DFT results

DFT (PBEsol) run on Al3InP2Sb2 (Cm) (remark: doubtful: it includes the strain energy of another functional's geometry) finished: energy of mixing ΔE_mix (reference states: In2PSb and Al2PSb, both in space group Cm) = 10.51 meV atom⁻¹
DFT (PBEsol) run on ordered Al0.5In0.5P0.5Sb0.5 (Cm, no. 8) (remark: doubtful: it includes the strain energy of another functional's geometry) finished: energy of mixing ΔE_mix (reference states: In2PSb and Al2PSb, both in space group Cm) = 17.35 meV atom⁻¹